Computed values

Crystal  Space group  System  Theory  Remark  Result
NbWV2Ge8  Pmmm  -  PET-OMAD-S (machine-learned potential)  -  cell volume per atom 14.9 Å3/atom
MoW₂Ge₃Si₃  Cm, monoclinic  -0.75% uniaxial deformation along [001]  GGA-PBE  -  near-Fermi-level density of states (DOS, window half-width ≈ 0.2 eV) 0.148 states/eV per atom; elastic strain energy 1.018 meV/atom; stress along the uniaxial loading direction (positive for tension) -3.030 GPa
rutile germanium oxide  P4₂/mnm, tetragonal  +2% biaxial strain in (001), no Poisson relaxation  revPBE+D3  -  elastic strain energy 8.074 meV/atom; average in-plane normal stress (+ tensile, − compressive) 6.301 GPa
FeTiLa₂O₆  P4/mmm, tetragonal  -  revPBE  doubtful  maximum spin magnetic moment on a single atom 1.814 μB
CuNaO  P4/mmm, tetragonal  -  MACE-MPA-0 (machine-learned potential)  -  arithmetic mean of the Voigt and Reuss shear moduli 34.44 GPa; Hill Young's modulus EH 85.76 GPa; highest zone-center phonon frequency of the computed cell 715.8 1/cm; VRH Poisson's ratio 0.245; speed of sound (longitudinal, polycrystalline) 5.190 km s⁻¹; aggregate shear-wave velocity VS 3.017 km s⁻¹
MoNbS₂Se₂  P-6m2, hexagonal  +3% biaxial strain in (0001), no Poisson relaxation  LDA  -  near-Fermi-level density of states (DOS, window half-width ≈ 0.2 eV) 0.511 states/eV per atom
Fe2Co3Ni3  P-4m2  +2.25% biaxial strain in the (001) plane  GGA-PBEsol  -  strain perpendicular to the (001) plane -2.775 %
ScLiSTe  Pmm2, orthorhombic  -  GGA-PBE  -  cell volume per atom 22.7 Å3/atom
Sn₂PdAg₅  Pmm2, orthorhombic  -  r²SCAN  -  cell volume per atom 18.2 Å3/atom
TaRb₃O₈  I-42m, tetragonal  -  GGA-PBEsol  -  min. optical phonon freq. at Γ (imag. as negative) 32.86 1/cm; direction-averaged optical dielectric constant 2.787; n∞ (orientational average) 1.669; refractive index difference ne − no 0.007
spinel magnesium indate  Fd-3m, cubic  -  GGA-PBE  without LO-TO splitting  highest-frequency Γ mode without LO–TO splitting 562 1/cm
SnGe2Si7  R3m  -  GFN1-xTB (tight binding)  -  calculated band-gap energy 0.00 eV